DFT results

Task: estimate the r2SCAN on HSE06 geometries result for Hf on Ga's site next to a vacancy of Ga in β-Ga2O3 in C2/m (charge -1, spin 1/2, on the Ga site with 4 O at a mean 1.84 Å and the Ga site with 4 O at a mean 1.84 Å, about Cs symmetry, nucleus: Ga with 6 O at 1.93 to 2.11 Å, 1.99 Å from the atom with the most spin, mean of 2 alike) (remark: this charge is never the stable one; the isotropic part lacks core polarization; in a test radical the isotropic part was over 25% off the all-electron value).
Answer: isotropic hyperfine parameter a(⁶⁹Ga) -88.2 MHz and dipolar hyperfine coupling T(⁶⁹Ga) (A∥ = A_iso + 2T) -0.92 MHz

Q: What does PBEsol on HSE06 geometries give for Mo on Ga's site in wurtzite GaN in P63mc (charge +2, spin 1/2, about Cs symmetry, nucleus: Ga with 4 N at 1.92 to 2.03 Å, 3.27 Å from the atom with the most spin) (remark: the isotropic part lacks core polarization)?
A: The isotropic hyperfine parameter a(⁶⁹Ga) is 2.00 MHz and the dipolar hyperfine coupling T(⁶⁹Ga) (A∥ = A_iso + 2T) is -0.60 MHz.